{"formula": "Ge3NZr5", "sg": "P63/mcm", "xc": "r²SCAN", "Fermi velocity v_F (rms) [×10⁶ m/s]": 0.34, "Allen–Dynes logarithmically averaged phonon energy [meV]": 17, "ħω̄_2 [meV]": 22, "product λ⟨ω²⟩ of electron-phonon coupling strength and mean-square phonon energy [meV²]": 200, "λ-weighted median phonon energy [meV]": 16, "maximum phonon energy [meV]": 70}
{"formula": "Lu2Cu2In intermetallic", "sg": "P4/mbm", "xc": "r²SCAN", "Fermi velocity v_F (rms) [×10⁶ m/s]": 0.47, "Allen–Dynes logarithmically averaged phonon energy [meV]": 11, "ħω̄_2 [meV]": 13, "product λ⟨ω²⟩ of electron-phonon coupling strength and mean-square phonon energy [meV²]": 71, "λ-weighted median phonon energy [meV]": 11, "maximum phonon energy [meV]": 24}
{"formula": "Hf2GaN", "sg": "P63/mmc", "xc": "PBEsol + spin-orbit coupling", "Fermi velocity v_F (rms) [×10⁶ m/s]": 0.54, "Allen–Dynes logarithmically averaged phonon energy [meV]": 18, "ħω̄_2 [meV]": 28, "product λ⟨ω²⟩ of electron-phonon coupling strength and mean-square phonon energy [meV²]": 270, "λ-weighted median phonon energy [meV]": 16, "maximum phonon energy [meV]": 70}
{"formula": "ordered W0.25Mo0.75", "sg": "R-3m", "xc": "PBEsol + spin-orbit coupling", "Fermi velocity v_F (rms) [×10⁶ m/s]": 0.85, "Allen–Dynes logarithmically averaged phonon energy [meV]": 22, "ħω̄_2 [meV]": 24, "product λ⟨ω²⟩ of electron-phonon coupling strength and mean-square phonon energy [meV²]": 210, "λ-weighted median phonon energy [meV]": 23, "maximum phonon energy [meV]": 34}
{"formula": "IrAl4Ge", "sg": "I41/amd", "xc": "r²SCAN", "Fermi velocity v_F (rms) [×10⁶ m/s]": 0.80, "Allen–Dynes logarithmically averaged phonon energy [meV]": 20, "ħω̄_2 [meV]": 27, "product λ⟨ω²⟩ of electron-phonon coupling strength and mean-square phonon energy [meV²]": 280, "λ-weighted median phonon energy [meV]": 21, "maximum phonon energy [meV]": 50}
{"formula": "Pt5AgP", "sg": "P4/mmm", "xc": "PBEsol + spin-orbit coupling", "Fermi velocity v_F (rms) [×10⁶ m/s]": 0.37, "Allen–Dynes logarithmically averaged phonon energy [meV]": 11, "ħω̄_2 [meV]": 15, "product λ⟨ω²⟩ of electron-phonon coupling strength and mean-square phonon energy [meV²]": 110, "λ-weighted median phonon energy [meV]": 11, "maximum phonon energy [meV]": 42}
{"formula": "DyZn2", "sg": "Imma", "xc": "r²SCAN", "Fermi velocity v_F (rms) [×10⁶ m/s]": 0.50, "Allen–Dynes logarithmically averaged phonon energy [meV]": 11, "ħω̄_2 [meV]": 13, "product λ⟨ω²⟩ of electron-phonon coupling strength and mean-square phonon energy [meV²]": 83, "λ-weighted median phonon energy [meV]": 11, "maximum phonon energy [meV]": 26}
{"formula": "CaZnSn intermetallic", "sg": "P63mc", "xc": "PBEsol + spin-orbit coupling", "Fermi velocity v_F (rms) [×10⁶ m/s]": 0.59, "total DOS at the Fermi level (both spins) [per eV per atom]": 0.12, "λ_ep": 0.11, "transport EPC parameter": 0.11, "λ_tr-weighted median phonon energy [meV]": 13, "ħω_ph at 50% of cumulative ρ(77 K) [meV]": 11}
{"formula": "Au5Sn intermetallic", "sg": "R32", "xc": "PBEsol + spin-orbit coupling", "Fermi velocity v_F (rms) [×10⁶ m/s]": 0.89, "Allen–Dynes logarithmically averaged phonon energy [meV]": 6.5, "ħω̄_2 [meV]": 8.4, "product λ⟨ω²⟩ of electron-phonon coupling strength and mean-square phonon energy [meV²]": 33, "λ-weighted median phonon energy [meV]": 6.3, "maximum phonon energy [meV]": 18}
{"formula": "dysprosium gold silicide DyAu2Si2", "sg": "I4/mmm", "xc": "r²SCAN", "Fermi velocity v_F (rms) [×10⁶ m/s]": 0.86, "Allen–Dynes logarithmically averaged phonon energy [meV]": 12, "ħω̄_2 [meV]": 19, "product λ⟨ω²⟩ of electron-phonon coupling strength and mean-square phonon energy [meV²]": 150, "λ-weighted median phonon energy [meV]": 9.8, "maximum phonon energy [meV]": 61}
{"formula": "Ti3Rh2In3 intermetallic", "sg": "P-62m", "xc": "r²SCAN", "Fermi velocity v_F (rms) [×10⁶ m/s]": 0.33, "total DOS at the Fermi level (both spins) [per eV per atom]": 0.39, "λ_ep": 0.28, "transport EPC parameter": 0.30, "λ_tr-weighted median phonon energy [meV]": 19, "ħω_ph at 50% of cumulative ρ(77 K) [meV]": 16}
{"formula": "Y2Cu2Te", "sg": "P-6m2", "xc": "PBEsol + spin-orbit coupling", "Fermi velocity v_F (rms) [×10⁶ m/s]": 0.37, "Allen–Dynes logarithmically averaged phonon energy [meV]": 11, "ħω̄_2 [meV]": 14, "product λ⟨ω²⟩ of electron-phonon coupling strength and mean-square phonon energy [meV²]": 74, "λ-weighted median phonon energy [meV]": 12, "maximum phonon energy [meV]": 32}
{"formula": "WP2", "sg": "C2/m", "xc": "r²SCAN", "Fermi velocity v_F (rms) [×10⁶ m/s]": 0.45, "Allen–Dynes logarithmically averaged phonon energy [meV]": 24, "ħω̄_2 [meV]": 29, "product λ⟨ω²⟩ of electron-phonon coupling strength and mean-square phonon energy [meV²]": 320, "λ-weighted median phonon energy [meV]": 26, "maximum phonon energy [meV]": 61}
{"formula": "strontium nickel germanide SrNiGe3", "sg": "I4mm", "xc": "r²SCAN", "Fermi velocity v_F (rms) [×10⁶ m/s]": 0.70, "Allen–Dynes logarithmically averaged phonon energy [meV]": 16, "ħω̄_2 [meV]": 18, "product λ⟨ω²⟩ of electron-phonon coupling strength and mean-square phonon energy [meV²]": 130, "λ-weighted median phonon energy [meV]": 16, "maximum phonon energy [meV]": 30}
{"formula": "lanthanum palladium germanide LaPdGe2", "sg": "Cmcm", "xc": "r²SCAN", "Fermi velocity v_F (rms) [×10⁶ m/s]": 0.68, "Allen–Dynes logarithmically averaged phonon energy [meV]": 12, "ħω̄_2 [meV]": 13, "product λ⟨ω²⟩ of electron-phonon coupling strength and mean-square phonon energy [meV²]": 88, "λ-weighted median phonon energy [meV]": 11, "maximum phonon energy [meV]": 29}
{"formula": "samarium nickel silicide SmNiSi2", "sg": "Cmcm", "xc": "r²SCAN", "Fermi velocity v_F (rms) [×10⁶ m/s]": 0.61, "Allen–Dynes logarithmically averaged phonon energy [meV]": 21, "ħω̄_2 [meV]": 26, "product λ⟨ω²⟩ of electron-phonon coupling strength and mean-square phonon energy [meV²]": 270, "λ-weighted median phonon energy [meV]": 20, "maximum phonon energy [meV]": 50}
{"formula": "PdAl2 intermetallic", "sg": "Fm-3m", "xc": "r²SCAN", "Fermi velocity v_F (rms) [×10⁶ m/s]": 1.14, "Allen–Dynes logarithmically averaged phonon energy [meV]": 18, "ħω̄_2 [meV]": 24, "product λ⟨ω²⟩ of electron-phonon coupling strength and mean-square phonon energy [meV²]": 240, "λ-weighted median phonon energy [meV]": 18, "maximum phonon energy [meV]": 39}
{"formula": "HoZn3", "sg": "Pnma", "xc": "r²SCAN", "Fermi velocity v_F (rms) [×10⁶ m/s]": 0.50, "Allen–Dynes logarithmically averaged phonon energy [meV]": 12, "ħω̄_2 [meV]": 14, "product λ⟨ω²⟩ of electron-phonon coupling strength and mean-square phonon energy [meV²]": 79, "λ-weighted median phonon energy [meV]": 11, "maximum phonon energy [meV]": 27}
{"formula": "zirconium oxide Zr6O", "sg": "P-31m", "xc": "r²SCAN", "Fermi velocity v_F (rms) [×10⁶ m/s]": 0.34, "Allen–Dynes logarithmically averaged phonon energy [meV]": 15, "ħω̄_2 [meV]": 19, "product λ⟨ω²⟩ of electron-phonon coupling strength and mean-square phonon energy [meV²]": 140, "λ-weighted median phonon energy [meV]": 16, "maximum phonon energy [meV]": 50}
{"formula": "L12 AlZr3", "xc": "r²SCAN", "Fermi velocity v_F (rms) [×10⁶ m/s]": 0.41, "Allen–Dynes logarithmically averaged phonon energy [meV]": 17, "ħω̄_2 [meV]": 18, "product λ⟨ω²⟩ of electron-phonon coupling strength and mean-square phonon energy [meV²]": 150, "λ-weighted median phonon energy [meV]": 17, "maximum phonon energy [meV]": 32}